Simulation summary

Compound	System	Method	Remark	Result
substitution of NO₃⁻ for H₂O in aqueous [Ir(H₂O)₆]³⁺ to form [Ir(NO₃)(H₂O)₅]²⁺	ligand, in any protonation state: nitrate	LC-ωPBE-D3(BJ)/SMD//B3LYP-D4 with no outer waters	the same calculation in ωB97M-V/SMD missed its lab check; the method's mean absolute error on like measurements is 8.8 log units	log10 of the binding constant at 25 °C 4.7
complex formation in aqueous solution according to [Cu(NH₃)(H₂O)₂]⁺ + NH₃ ⇄ [Cu(NH₃)₂]⁺ + 2 H₂O	-	ωB97M-V/SMD//B3LYP-D4 with 12 explicit outer waters plus a DLPNO-CCSD(T) correction found without them	the same calculation in ωB97M-V/SMD missed its lab check; the method's mean absolute error on like measurements is 2.3 log units	log10 of the binding constant at 25 °C 8.1
[Cu(H₂O)₆]²⁺ + C₄H₄O₅²⁻ = [Cu(C₄H₄O₅)(H₂O)₅] + H₂O (aqueous)	ligand, in any protonation state: L-malate	PBE0-D3(BJ)/SMD//B3LYP-D4 with no outer waters	the same calculation in ωB97M-V/SMD missed its lab check; the method's mean absolute error on like measurements is 8.8 log units	log10 of the binding constant at 25 °C 14.3
the aqueous equilibrium [AlF4(H2O)2]⁻ + F⁻ ⇌ [AlF5(H2O)]²⁻ + H2O	-	LC-ωPBE-D3(BJ)/SMD//B3LYP-D4 with no outer waters	the same calculation in ωB97M-V/SMD missed its lab check; the method's mean absolute error on like measurements is 8.8 log units	log10 of the binding constant at 25 °C 9.8
the aqueous equilibrium [Ce(H2O)8]³⁺ + C5H7O2⁻ ⇌ [Ce(C5H7O2)(H2O)6]²⁺ + 2 H2O	ligand, in any protonation state: acetylacetonate	PBE0-D3(BJ)/SMD//B3LYP-D4 with 12 explicit outer waters	the same calculation in ωB97M-V/SMD missed its lab check; the method's mean absolute error on like measurements is 2.2 log units	log10 of the binding constant at 25 °C 8.1
aqueous equilibrium [Cu(C2O4)(H2O)]⁻ + C2O4²⁻ ⇌ [Cu(C2O4)2]³⁻ + H2O	ligand, in any protonation state: oxalate	PBE0-D3(BJ)/SMD//B3LYP-D4 with 12 explicit outer waters	the same calculation in ωB97M-V/SMD missed its lab check; the method's mean absolute error on like measurements is 2.2 log units	log10 of the binding constant at 25 °C -0.2
reaction [Ca(H₂O)₉]²⁺ + C₆H₅O₇³⁻ ⇌ [Ca(C₆H₅O₇)(H₂O)₅]⁻ + 4 H₂O in aqueous solution	ligand, in any protonation state: citrate	LC-ωPBE-D3(BJ)/SMD//B3LYP-D4 with no outer waters	the same calculation in ωB97M-V/SMD missed its lab check; the method's mean absolute error on like measurements is 8.8 log units	log10 of the binding constant at 25 °C 18.4
the aqueous equilibrium [Sn(H2O)5]²⁺ + H2PO4⁻ ⇌ [Sn(H2PO4)(H2O)4]⁺ + H2O	ligand, in any protonation state: phosphate	ωB97M-V/SMD//B3LYP-D4 with 12 explicit outer waters	this method missed its lab check; the method's mean absolute error on like measurements is 1.8 log units	log10 of the binding constant at 25 °C -0.4; standard Gibbs energy of reaction at 25 °C 2.5 kJ/mol
the aqueous equilibrium [Zn(H2O)6]²⁺ + H2P2O7²⁻ ⇌ [Zn(H2P2O7)(H2O)4] + 2 H2O	ligand, in any protonation state: pyrophosphate	ωB97M-V/SMD//B3LYP-D4 with 12 explicit outer waters	this method missed its lab check; the method's mean absolute error on like measurements is 1.8 log units	log10 of the binding constant at 25 °C 5.2; standard Gibbs energy of reaction at 25 °C -29.6 kJ/mol
the aqueous equilibrium [In(H2O)6]³⁺ + CN⁻ ⇌ [In(CN)(H2O)6]²⁺	ligand, in any protonation state: cyanide	DLPNO-CCSD(T)/CBS//B3LYP-D4 plus ωB97M-V/SMD solvation with no outer waters	the same calculation in ωB97M-V/SMD missed its lab check; the method's mean absolute error on like measurements is 9.5 log units	log10 of the binding constant at 25 °C 13.3
complexation reaction [Cr(H₂O)₆]³⁺ + C₆H₄O₂²⁻ = [Cr(C₆H₄O₂)(H₂O)₄]⁺ + 2 H₂O in water	ligand, in any protonation state: catecholate	r2SCAN-D4/SMD//B3LYP-D4 with 12 explicit outer waters	the same calculation in ωB97M-V/SMD missed its lab check; the method's mean absolute error on like measurements is 1.9 log units	log10 of the binding constant at 25 °C 20.8
aqueous equilibrium [Zn(H2O)6]²⁺ + C2H4O7P2⁴⁻ ⇌ [Zn(C2H4O7P2)(H2O)4]²⁻ + 2 H2O	ligand, in any protonation state: 1-hydroxyethane-1,1-diphosphonate	ωB97M-V/SMD//B3LYP-D4 with 12 explicit outer waters	this method missed its lab check; the method's mean absolute error on like measurements is 1.8 log units	log10 of the binding constant at 25 °C 16.5; standard Gibbs energy of reaction at 25 °C -94.0 kJ/mol